Relaxed structures from a DFT study of N on Ge's site at the 90° Shockley partial in Ge (Fd-3m)

They can include metastable forms and reference structures, such as a clean host or a free molecule. Learned potentials proposed many of the starting structures, and made any amorphous part.

The defect in the dipole's cell (Ge575N, charge +1), relaxed in r2SCAN:
576
Lattice="19.6782 -19.7375 0.0104 21.9969 19.7375 -0.0297 0 0 16.0607" pbc="T T T"
Ge 20.505 -16.853 0.014
Ge 22.786 -16.015 0.013
Ge 15.735 -13.565 0.01
Ge 22.695 -13.557 0.01
Ge 18.054 -12.735 0.012
Ge 24.974 -12.691 0.008
Ge 11.008 -10.299 0.014
Ge 18.023 -10.267 0.008
Ge 24.947 -10.25 0.006
Ge 20.347 -9.448 0.007
Ge 20.376 -6.985 0.008
Ge 27.271 -6.995 -0.002
Ge 15.732 -6.155 0.003
Ge 22.703 -6.164 0.006
Ge 29.577 -6.192 0.033
Ge 8.611 -6.144 0.008
Ge 8.526 -3.666 -0.002
Ge 15.838 -3.684 0.005
Ge 3.82 -2.877 0.018
Ge 18.214 -2.876 0.005
Ge 18.525 -0.424 0.011
Ge 1.125 0.417 0.029
Ge 20.86 0.419 -0.009
Ge 35.525 2.815 -0.002
Ge 7.673 2.924 -0.006
Ge 21.153 2.871 0.002
Ge 14.357 3.029 0.016
Ge 30.628 3.562 0.026
Ge 23.501 3.698 0
Ge 37.827 3.706 -0.008
Ge 16.662 3.767 0.004
Ge 30.653 6.073 0.008
Ge 16.721 6.203 0.006
Ge 23.611 6.16 -0.001
Ge 32.998 6.93 -0.012
Ge 19.027 7.006 -0.001
Ge 25.954 6.966 0.001
Ge 25.984 9.437 -0.002
Ge 19.047 9.453 0.002
Ge 14.456 10.254 0.021
Ge 21.351 10.28 -0.007
Ge 28.316 10.257 0.008
Ge 21.312 12.738 -0.011
Ge 28.289 12.737 -0.006
Ge 16.718 13.509 -0.019
Ge 23.617 13.561 -0.013
Ge 23.513 16.023 -0.016
Ge 3.491 -0.411 0.079
Ge 7.949 0.454 0.071
Ge 14.439 12.681 0.066
Ge 31.92 -2.997 0.157
Ge 13.927 0.65 0.275
Ge 32.485 -0.657 0.68
Ge 11.605 0.655 1.304
Ge 34.792 -0.635 1.72
Ge 11.042 3.009 1.839
Ge 12.198 -6.081 1.943
Ge 12.237 -3.574 1.877
Ge 24.349 0.397 1.937
Ge 8.714 7.068 1.938
Ge 17.045 -16.854 2.018
Ge 19.339 -16.014 2.022
Ge 19.234 -13.556 2.017
Ge 26.123 -13.526 2
Ge 14.507 -12.794 2.017
Ge 21.537 -12.731 2.015
Ge 14.504 -10.296 2.009
Ge 21.502 -10.274 2.012
Ge 28.374 -10.249 1.985
Ge 16.843 -9.46 2.019
Ge 30.685 -9.491 2.004
Ge 9.839 -9.44 2.024
Ge 23.805 -9.441 2.015
Ge 30.684 -7.077 2.021
Ge 16.878 -6.979 2.021
Ge 23.836 -6.99 2.013
Ge 9.844 -6.927 2.011
Ge 19.226 -6.168 2.018
Ge 26.145 -6.174 2.006
Ge 5.023 -3.689 2.034
Ge 19.357 -3.702 2.011
Ge 26.249 -3.723 2.005
Ge 35.211 -3.024 2.006
Ge 21.72 -2.878 1.993
Ge 28.553 -2.921 2.002
Ge 7.348 -2.825 2.043
Ge 14.686 -2.808 1.992
Ge 28.815 -0.465 1.958
Ge 21.978 -0.423 1.988
Ge 17.497 0.426 2.042
Ge 39.361 0.418 1.98
Ge 24.665 2.85 1.99
Ge 4.263 2.887 2.014
Ge 17.72 2.883 2.017
Ge 34.176 3.528 1.996
Ge 27.064 3.614 1.979
Ge 20.043 3.704 2.014
Ge 6.507 3.77 1.98
Ge 13.266 3.917 1.99
Ge 27.137 6.105 1.989
Ge 34.162 6.051 1.991
Ge 20.146 6.162 2.009
Ge 13.29 6.327 1.999
Ge 29.495 6.909 2.033
Ge 15.607 7.036 2.013
Ge 22.467 6.99 2.006
Ge 29.509 9.418 2.011
Ge 15.609 9.461 2.025
Ge 22.498 9.453 2.005
Ge 17.9 10.283 2.006
Ge 24.822 10.27 2.004
Ge 17.863 12.726 2.005
Ge 24.793 12.741 2.001
Ge 20.148 13.556 1.997
Ge 27.113 13.578 2.001
Ge 20.021 16.005 1.976
Ge 22.306 16.845 1.982
Ge 22.01 19.309 1.997
Ge 32.971 -6.289 2.107
Ge 15.18 -0.373 2.089
Ge 4.666 0.435 2.087
Ge 31.717 2.755 2.108
Ge 32.951 -3.869 2.165
Ge 7.082 -0.353 2.195
Ge 31.105 0.348 2.41
Ge 11.74 -0.35 3.608
Ge 35.759 0.353 3.822
Ge 11.13 -2.761 3.909
Ge 38.171 -0.439 3.931
Ge 27.673 0.365 3.944
Ge 9.885 3.858 3.862
Ge 9.871 6.281 3.923
Ge 20.511 -16.851 4.03
Ge 22.789 -16.01 4.031
Ge 15.729 -13.583 4.019
Ge 22.689 -13.559 4.023
Ge 18.049 -12.748 4.023
Ge 24.976 -12.729 4.018
Ge 11.009 -10.304 4.026
Ge 18.022 -10.281 4.021
Ge 24.937 -10.286 4.017
Ge 20.345 -9.459 4.02
Ge 27.229 -9.468 4
Ge 13.338 -9.427 4.008
Ge 20.381 -6.997 4.02
Ge 27.233 -7.043 4.013
Ge 13.354 -6.92 3.985
Ge 29.541 -6.307 4.018
Ge 22.701 -6.167 4.019
Ge 8.68 -6.057 4.029
Ge 15.718 -6.126 4.027
Ge 29.571 -3.906 4.027
Ge 36.327 -3.775 4.042
Ge 22.817 -3.711 4.015
Ge 15.81 -3.644 4.034
Ge 8.666 -3.533 4.022
Ge 3.781 -2.889 4.029
Ge 18.218 -2.863 4.03
Ge 25.137 -2.885 4.01
Ge 3.47 -0.423 4.035
Ge 25.358 -0.432 3.988
Ge 1.142 0.423 4.008
Ge 20.887 0.411 4.036
Ge 28.175 2.797 4.036
Ge 35.489 2.824 3.978
Ge 14.286 2.932 3.982
Ge 21.173 2.866 4.015
Ge 7.62 3.019 4.014
Ge 16.605 3.715 4.018
Ge 23.524 3.687 4.004
Ge 37.811 3.685 3.987
Ge 16.695 6.167 4.021
Ge 23.626 6.156 4.006
Ge 33.002 6.922 4.009
Ge 19.005 6.986 4.013
Ge 25.977 6.951 4.004
Ge 12.157 7.077 4.015
Ge 19.031 9.439 4.012
Ge 26.007 9.44 4.004
Ge 12.151 9.493 4.023
Ge 14.465 10.241 4.042
Ge 21.335 10.27 4.011
Ge 28.342 10.286 4.011
Ge 21.301 12.728 4.007
Ge 28.336 12.787 4.003
Ge 16.718 13.522 4.025
Ge 23.603 13.551 4.003
Ge 23.478 16.009 3.997
Ge 18.891 16.847 3.996
Ge 18.512 -0.409 4.087
Ge 14.032 0.464 4.064
Ge 30.615 3.569 4.144
Ge 30.649 6.075 4.078
Ge 14.452 12.66 4.077
Ge 31.796 -3.009 4.177
Ge 8.048 0.63 4.3
Ge 31.243 -0.658 4.714
Ge 10.358 0.646 5.343
Ge 28.931 -0.663 5.758
Ge 34.894 -0.453 5.946
Ge 39.346 0.409 5.939
Ge 10.92 2.989 5.872
Ge 17.017 -16.864 6.031
Ge 19.32 -16.027 6.035
Ge 19.223 -13.567 6.034
Ge 26.121 -13.51 6.04
Ge 14.556 -12.739 6.027
Ge 21.528 -12.742 6.033
Ge 14.53 -10.26 6.013
Ge 21.491 -10.285 6.031
Ge 28.382 -10.258 6.003
Ge 23.795 -9.46 6.023
Ge 30.68 -9.459 6.04
Ge 9.838 -9.446 6.035
Ge 16.863 -9.443 6.026
Ge 16.895 -6.973 6.023
Ge 23.817 -7.013 6.028
Ge 30.682 -7.043 6.041
Ge 9.843 -6.938 6.032
Ge 19.24 -6.165 6.026
Ge 26.122 -6.21 6.021
Ge 12.192 -6.088 6.008
Ge 26.192 -3.776 6.027
Ge 5.006 -3.711 6.024
Ge 19.372 -3.705 6.035
Ge 12.224 -3.584 5.982
Ge 28.487 -3.03 6.048
Ge 21.732 -2.876 6.041
Ge 35.161 -2.92 6.027
Ge 7.31 -2.822 6.017
Ge 22 -0.424 6.041
Ge 24.336 0.413 6.023
Ge 4.269 2.9 6.028
Ge 17.706 2.876 6.027
Ge 24.645 2.864 6.027
Ge 27.025 3.644 6.038
Ge 20.039 3.697 6.017
Ge 34.319 3.665 6.024
Ge 6.519 3.794 6.043
Ge 13.226 3.764 6.006
Ge 27.121 6.126 6.031
Ge 34.234 6.142 6.013
Ge 13.257 6.216 6.021
Ge 20.143 6.159 6.018
Ge 8.729 7.048 5.958
Ge 15.572 6.991 6.031
Ge 22.469 6.979 6.013
Ge 15.591 9.428 6.048
Ge 22.498 9.443 6.013
Ge 29.499 9.444 6.029
Ge 17.891 10.25 6.024
Ge 24.822 10.258 6.01
Ge 17.866 12.693 6.02
Ge 24.787 12.728 6.007
Ge 20.144 13.556 6.014
Ge 27.105 13.559 6.009
Ge 20.029 16.013 6.02
Ge 22.316 16.85 6.014
Ge 22.033 19.319 5.98
Ge 32.979 -6.272 6.086
Ge 32.949 -3.853 6.13
Ge 14.641 -2.808 6.063
Ge 6.8 -0.382 6.129
Ge 4.496 0.432 6.066
Ge 17.325 0.431 6.094
Ge 31.996 2.799 6.134
Ge 29.469 6.952 6.053
Ge 14.896 -0.337 6.2
Ge 32.618 0.389 6.422
Ge 10.227 -0.386 7.621
Ge 10.851 -2.8 7.914
Ge 27.979 0.267 7.89
Ge 36.042 0.38 7.919
Ge 9.889 3.851 7.913
Ge 20.504 -16.853 8.044
Ge 22.786 -16.015 8.043
Ge 15.737 -13.562 8.042
Ge 22.695 -13.557 8.04
Ge 18.056 -12.733 8.044
Ge 24.974 -12.691 8.038
Ge 11.009 -10.297 8.045
Ge 18.024 -10.265 8.041
Ge 24.947 -10.249 8.034
Ge 13.346 -9.453 8.023
Ge 20.348 -9.447 8.04
Ge 27.248 -9.431 8.01
Ge 13.378 -6.963 7.999
Ge 20.378 -6.984 8.04
Ge 27.271 -6.992 8.029
Ge 15.732 -6.154 8.031
Ge 22.706 -6.162 8.037
Ge 29.58 -6.194 8.04
Ge 8.611 -6.144 8.037
Ge 36.265 -3.791 8.04
Ge 8.525 -3.666 8.025
Ge 15.838 -3.684 8.031
Ge 3.821 -2.876 8.05
Ge 18.214 -2.876 8.031
Ge 18.525 -0.423 8.039
Ge 25.541 -0.44 7.974
Ge 38.342 -0.435 7.985
Ge 20.859 0.419 8.019
Ge 28.232 2.76 8.017
Ge 35.529 2.819 8.033
Ge 7.673 2.925 8.027
Ge 21.153 2.871 8.031
Ge 14.357 3.029 8.047
Ge 23.502 3.698 8.029
Ge 37.83 3.709 8.025
Ge 16.662 3.767 8.033
Ge 30.654 6.079 8.045
Ge 16.721 6.203 8.037
Ge 23.611 6.16 8.028
Ge 9.864 6.274 7.97
Ge 33.001 6.933 8.018
Ge 19.027 7.006 8.028
Ge 25.954 6.966 8.029
Ge 12.15 7.079 8.028
Ge 25.984 9.437 8.025
Ge 12.138 9.514 8.05
Ge 19.047 9.454 8.031
Ge 21.351 10.28 8.022
Ge 28.316 10.257 8.037
Ge 21.312 12.738 8.02
Ge 28.289 12.737 8.023
Ge 16.717 13.514 8.019
Ge 23.618 13.561 8.017
Ge 23.514 16.023 8.016
Ge 18.853 16.834 8.031
Ge 29.624 -3.763 8.14
Ge 22.86 -3.705 8.064
Ge 25.219 -2.882 8.065
Ge 3.491 -0.411 8.111
Ge 1.125 0.417 8.059
Ge 7.948 0.454 8.102
Ge 30.631 3.571 8.073
Ge 14.456 10.254 8.057
Ge 14.438 12.681 8.079
Ge 31.921 -2.985 8.167
Ge 13.926 0.65 8.304
Ge 32.492 -0.646 8.695
Ge 11.605 0.654 9.334
Ge 34.79 -0.622 9.751
Ge 12.235 -3.574 9.904
Ge 11.043 3.007 9.871
Ge 19.236 -13.554 10.049
Ge 26.126 -13.515 10.032
Ge 14.507 -12.793 10.048
Ge 21.539 -12.729 10.046
Ge 14.502 -10.295 10.039
Ge 21.504 -10.274 10.045
Ge 28.376 -10.233 10.017
Ge 16.841 -9.46 10.049
Ge 23.808 -9.441 10.045
Ge 23.824 -6.995 10.045
Ge 9.844 -6.926 10.041
Ge 19.22 -6.168 10.047
Ge 26.133 -6.186 10.037
Ge 12.198 -6.081 9.972
Ge 19.332 -3.702 10.049
Ge 21.682 -2.874 10.038
Ge 14.682 -2.811 10.017
Ge 21.968 -0.419 10.02
Ge 24.339 0.405 9.968
Ge 39.367 0.423 10.014
Ge 4.266 2.893 10.045
Ge 17.72 2.883 10.046
Ge 24.659 2.857 10.025
Ge 34.183 3.533 10.031
Ge 27.054 3.638 10.019
Ge 20.042 3.706 10.04
Ge 6.51 3.777 10.012
Ge 13.269 3.909 10.028
Ge 27.131 6.121 10.025
Ge 34.163 6.055 10.022
Ge 20.147 6.163 10.037
Ge 13.296 6.316 10.043
Ge 15.609 7.037 10.046
Ge 22.467 6.992 10.034
Ge 8.718 7.079 9.973
Ge 29.508 9.424 10.042
Ge 22.5 9.455 10.033
Ge 17.904 10.28 10.038
Ge 24.822 10.275 10.031
Ge 17.864 12.724 10.037
Ge 24.794 12.743 10.029
Ge 20.15 13.556 10.03
Ge 27.114 13.579 10.031
Ge 20.039 16.006 10.022
Ge 22.32 16.849 10.021
Ge 22.016 19.314 10.032
Ge 17.049 -16.851 10.051
Ge 19.343 -16.011 10.054
Ge 9.839 -9.438 10.054
Ge 30.66 -9.414 10.08
Ge 16.874 -6.98 10.051
Ge 30.657 -6.96 10.084
Ge 32.977 -6.293 10.122
Ge 26.3 -3.752 10.114
Ge 5.029 -3.688 10.063
Ge 35.14 -3.013 10.085
Ge 7.352 -2.825 10.072
Ge 28.859 -0.528 10.065
Ge 15.178 -0.378 10.115
Ge 4.668 0.439 10.117
Ge 17.494 0.426 10.069
Ge 31.728 2.759 10.148
Ge 29.492 6.917 10.065
Ge 15.612 9.463 10.057
Ge 32.849 -3.885 10.207
Ge 7.082 -0.352 10.226
Ge 28.681 -3.046 10.335
Ge 31.132 0.343 10.446
Ge 11.742 -0.353 11.638
Ge 11.131 -2.762 11.939
Ge 35.758 0.36 11.851
Ge 9.887 3.859 11.892
Ge 24.998 -12.691 12.048
Ge 24.974 -10.233 12.048
Ge 13.335 -9.428 12.038
Ge 27.284 -9.395 12.032
Ge 20.371 -6.999 12.05
Ge 13.351 -6.922 12.015
Ge 27.282 -6.936 12.046
Ge 22.69 -6.169 12.049
Ge 22.789 -3.714 12.045
Ge 25.107 -2.889 12.042
Ge 25.344 -0.433 12.014
Ge 38.171 -0.434 11.961
Ge 1.151 0.433 12.04
Ge 27.652 0.384 11.961
Ge 35.494 2.828 12.01
Ge 14.292 2.918 12.012
Ge 21.166 2.871 12.044
Ge 7.621 3.021 12.044
Ge 16.607 3.713 12.049
Ge 23.514 3.697 12.033
Ge 37.815 3.688 12.019
Ge 23.623 6.164 12.036
Ge 9.872 6.283 11.953
Ge 32.999 6.921 12.04
Ge 19.009 6.983 12.043
Ge 25.969 6.972 12.031
Ge 12.155 7.087 12.046
Ge 19.037 9.435 12.041
Ge 26.003 9.454 12.033
Ge 21.34 10.269 12.041
Ge 28.341 10.291 12.042
Ge 21.304 12.726 12.038
Ge 28.337 12.79 12.034
Ge 23.607 13.552 12.034
Ge 23.494 16.01 12.028
Ge 18.884 16.851 12.025
Ge 20.521 -16.839 12.061
Ge 22.802 -15.993 12.062
Ge 15.728 -13.581 12.05
Ge 22.706 -13.536 12.054
Ge 18.048 -12.748 12.053
Ge 11.007 -10.304 12.057
Ge 18.02 -10.281 12.051
Ge 20.342 -9.46 12.05
Ge 8.681 -6.056 12.06
Ge 15.714 -6.127 12.057
Ge 29.551 -5.941 12.067
N 29.571 -3.877 12.087
Ge 36.316 -3.778 12.072
Ge 15.793 -3.645 12.065
Ge 8.668 -3.533 12.053
Ge 3.793 -2.886 12.06
Ge 18.191 -2.862 12.061
Ge 3.475 -0.42 12.066
Ge 18.503 -0.408 12.117
Ge 20.875 0.417 12.064
Ge 14.035 0.454 12.094
Ge 28.165 2.813 12.064
Ge 30.645 6.077 12.108
Ge 16.699 6.166 12.051
Ge 12.149 9.51 12.054
Ge 14.467 10.247 12.072
Ge 14.447 12.667 12.106
Ge 16.716 13.519 12.054
Ge 31.488 -3.135 12.197
Ge 30.609 3.57 12.173
Ge 8.049 0.632 12.33
Ge 31.196 -0.708 12.727
Ge 10.359 0.644 13.372
Ge 28.906 -0.694 13.725
Ge 28.61 -3.132 13.786
Ge 10.921 2.986 13.901
Ge 14.523 -10.267 14.044
Ge 28.386 -10.244 14.033
Ge 30.66 -9.392 14.03
Ge 12.192 -6.089 14.04
Ge 26.248 -3.81 13.98
Ge 12.222 -3.585 14.015
Ge 35.089 -2.922 14.008
Ge 7.314 -2.821 14.049
Ge 34.884 -0.456 13.967
Ge 24.319 0.421 14.043
Ge 39.347 0.412 13.968
Ge 20.038 3.698 14.05
Ge 13.23 3.754 14.029
Ge 34.224 6.129 14.044
Ge 13.263 6.202 14.037
Ge 22.469 6.981 14.046
Ge 8.734 7.057 13.985
Ge 22.499 9.444 14.046
Ge 24.822 10.261 14.043
Ge 17.868 12.688 14.046
Ge 24.788 12.73 14.039
Ge 20.145 13.556 14.042
Ge 27.106 13.56 14.04
Ge 20.041 16.014 14.036
Ge 22.326 16.853 14.036
Ge 22.036 19.322 14.008
Ge 17.02 -16.862 14.061
Ge 19.323 -16.026 14.066
Ge 19.224 -13.566 14.064
Ge 26.125 -13.5 14.069
Ge 14.548 -12.748 14.057
Ge 21.529 -12.741 14.063
Ge 21.492 -10.287 14.06
Ge 23.796 -9.461 14.054
Ge 9.837 -9.445 14.066
Ge 16.857 -9.448 14.056
Ge 16.888 -6.977 14.054
Ge 23.801 -7.02 14.057
Ge 9.843 -6.938 14.063
Ge 30.666 -6.941 14.054
Ge 32.989 -6.276 14.13
Ge 19.231 -6.167 14.057
Ge 26.106 -6.228 14.053
Ge 32.85 -3.865 14.134
Ge 5.011 -3.71 14.057
Ge 19.346 -3.706 14.058
Ge 21.695 -2.873 14.057
Ge 14.636 -2.81 14.099
Ge 21.986 -0.421 14.065
Ge 4.5 0.436 14.097
Ge 17.323 0.431 14.127
Ge 31.982 2.762 14.149
Ge 4.272 2.905 14.058
Ge 17.706 2.875 14.059
Ge 24.635 2.872 14.051
Ge 34.306 3.647 14.052
Ge 27.008 3.676 14.05
Ge 6.522 3.8 14.072
Ge 27.114 6.148 14.052
Ge 20.144 6.159 14.05
Ge 15.574 6.991 14.059
Ge 29.467 6.957 14.082
Ge 15.594 9.43 14.075
Ge 29.498 9.448 14.058
Ge 17.896 10.246 14.05
Ge 6.803 -0.381 14.159
Ge 14.896 -0.341 14.233
Ge 32.596 0.331 14.444
Ge 10.229 -0.385 15.651
Ge 10.852 -2.799 15.947
Ge 27.946 0.287 15.87
Ge 36.029 0.375 15.947
Ge 9.889 3.85 15.94
Ge 27.248 -9.432 16.043
Ge 13.377 -6.964 16.031
Ge 29.623 -3.758 16.004
Ge 36.261 -3.798 16.01
Ge 22.86 -3.706 16.038
Ge 25.221 -2.887 16.019
Ge 25.524 -0.442 15.981
Ge 38.333 -0.436 16.007
Ge 28.222 2.774 15.995
Ge 9.864 6.273 15.995
Ge 12.152 7.075 16.024
Ge 12.141 9.507 16.024
Ge 18.848 16.833 16.024
Ge 13.344 -9.455 16.054
